Simulation summary

Compound; Symmetry; Case; Functional; Remark; Result
Cu5Zn2Al; I4/mmm; (100) facet, 7.4 Å film; HSE12s; -; calculated energy band gap 0.00 eV
FeRhCo2; I-4m2; (100) facet, 3.6 Å film; DFT-PBEsol; -; surface energy per unit area 2.66 J/m2
BaMg2Sb2; C2/c; neutral antisite magnesium on the antimony sublattice, 40-atom cell, from the pure elements; DFT-PBEsol; doubtful; formation energy 2.95 eV
YSe2; P-1; -; optB86b-vdW; -; calculated energy band gap 1.52 eV
Ti2Ni2AlBi; I-42d; (110) surface, 4.1 Å film; DFT (LDA); -; E_vac − EF 4.26 eV
Ba2PbNb2O8; R-3m; -; DFT-r2SCAN; -; CBM effective mass 0.85 m0
Ni2GaSi; P4/mmm; (110) facet, 7.9 Å film; MS-PBEl; doubtful: it includes the strain energy of another functional's geometry; surface energy per unit area 1.15 J/m2
Co3PdNi3; I4mm; (100) facet, 5.0 Å film; DFT-r2SCAN; -; "DOS near EF (about ±0.2 eV) 0.852 states/eV per atom; spin polarization near EF -69.68 %; largest local spin magnetic moment μ_spin 2.118 Bohr magnetons"